Simulation summary

vacant oxygen site near the boundary between (001)-oriented SnO and its amorphous Al2O3 overlayer, 6.1 Å into the amorphous Al2O3 from interface 2, at a site bonded to 3 Al | HSE06+D3(BJ) (remark: one site in one model; one charge is only metastable; a lower structure may be missing; this method missed its lab check) | energy of the +2/+1 transition level relative to the valence-band edge of SnO 1.17 eV | (+2/+1) charge transition level below the CBM of SnO -0.93 eV | trap energy E_T − E_V for the +2/+1 transition, with respect to the a-Al2O3 valence band 4.53 eV | E_c − E(+2/+1), amorphous Al2O3 0.90 eV